First-principles data

DFT (r2SCAN) predicts that Hf2RhZn3 (P4mm) has an average DOS within approximately ±0.2 eV of the Fermi level of 0.610 states/eV per atom.